Within DFT-r2SCAN, the Ti3W13 (031) surface in Amm2 is found to have a surface energy of 3.5 J/m². Within DFT-r2SCAN, LiRuO3 in R3c is found to have a density ρ of 5.39 g/cm³, an E_hull (compound itself excluded from the hull) of 12 meV per atom and a cohesive energy (E_coh) of 4.75 eV per atom. LiNi3AlO5 in C2/m (temperature: 300, mass of: Al, mass: 110.4) was studied in Boltzmann equation in r2SCAN+U, with Al's mass set to 110.4, where its average phonon linewidth-to-frequency ratio at 300 K from the r2SCAN+U Boltzmann transport equation with the mass of one element modified equals 2.15 %, its κC/(κP + κC) at T = 300 K (phonon BTE, r2SCAN+U, mass substitution on one element) equals 6.37 %, its τ_4ph⁻¹/τ_tot⁻¹ of heat-carrying modes (300 K, BTE, r²SCAN+U, modified mass for one element) equals 11.3 % and its Λ50 at 300 K (phonon BTE, r2SCAN+U, mass of one element changed) equals 60.7 nm. ZnIn2SnO6 in R3 was studied in r2SCANh, where its net spin moment equals 0.0 μ_B/atom. ZnMnF6 in R-3 was studied in r2SCAN+U, where its K0 equals 36 GPa. Zr5Al in Cmmm was studied in DFT-r2SCAN, where its enthalpy of formation equals -0.2 eV per atom. Within DFT-HSE06, Sr5Sn2As6 in Pbam is found to have a calculated min. direct gap of 0.72 eV. CuHgInTe3 in Cm was studied in DFT-r2SCAN, where its volume equals 32 Å³/atom.